Calculated properties

1. wurtzite GaN (space group P63mc), Ge on Ga's site next to interstitial F, charge +1, spin 1/2, about C1 symmetry, nucleus: Ga with 4 N at 1.94 to 2.00 Å, 1.94 Å from the atom with the most spin: HSE (remark: this charge is never the stable one) quadrupole coupling eQVzz/h of ⁶⁹Ga -18.1 MHz, field-gradient asymmetry η 0.44, net spin on the atom (in its Voronoi cell) -0.007 electrons, net s spin on the atom (in its PAW sphere) -0.004 electrons, net p spin on the atom (in its PAW sphere) -0.010 electrons, net d spin on the atom (in its PAW sphere) 0.004 electrons